1. orthorhombic WNi₃ in Pmmn: r2SCAN+rVV10 mean atomic volume 11.5 Å³ per atom